Task: estimate the transition-state theory on optB88-vdW//r2SCAN+rVV10 result for the reaction [C8H17O3P]H* + Hf(NMe2)4 → [C8H17O3P]Hf(NMe2)3* + HNMe2 (Hf(NMe2)4 = tetrakis(dimethylamido)hafnium) at a full inhibitor layer of octylphosphonic acid (bound by OctPO3H2 + OH* → PC8H17O3* + H* + H2O; 5.0 per nm²), less one molecule per cell, on a-HfO2 (6.7 OH/nm²) (surface cell area 1.19 nm², p = 10 Pa) (remark: not checked against measurements; from a constrained structure, not a true saddle; one patch of a glass that a learned potential made; the reference layer relaxed to a lower form; with estimated vibrations).
Answer: log10 k_fwd (k_fwd in s⁻¹, adsorbed reactant) at 250 °C -38.5